Q: What does DFT-r2SCAN give for cubic MgAuZn$_{2}$ in No. 225?
A: The theoretical band gap is 0.00 eV.

Task: estimate the r2SCAN+rVV10 result for triclinic Te$_{3}$SeO$_{8}$(001) surface in No. 2.
Answer: semilocal electron affinity 3.09 eV and semilocal ionisation energy 6.29 eV

Q: What does DFT-r2SCAN give for Y2Al3Si4 in Cmce?
A: The magnetic moment is 0.00 μB/atom.

Q: What does r2SCAN+rVV10 give for cubic Gd$_{3}$MgO in No. 221?
A: The magnetic moment is 0.00 μB/atom.

Q: What does RPBE give for ZnSnBi2 in I-42d (remark: relaxed again to a volume 10% larger than its try's)?
A: The adsorption energy of C by RPBE is 4.07 eV.

Q: What does r2SCAN with independent particles and HSE06's gap, where absorption reaches 1 per μm give for Mg3SeS2 in Cmc21 (gap: HSE06, wavelength: 589, thickness: 500)?
A: The photon energy at which absorption reaches 1 per μm is 4.25 eV.

Q: What does r2SCAN+U give for neutral v$_\text{O}$ in monoclinic Li$_{4}$Cu$_{3}$Mn$_{3}$Sn$_{2}$O$_{16}$ in No. 8 (oxygen chemical potential at its upper limit)?
A: The formation energy is 1.02 eV.

Task: estimate the DFT-PBEsol result for cubic ZrCo$_{2}$ in No. 227.
Answer: density 8.82 g/cm³, energy above competing phases -52 meV/atom and states at Fermi level 1.26 per eV per atom
Experiment gives it a density of 8.46 g/cm³.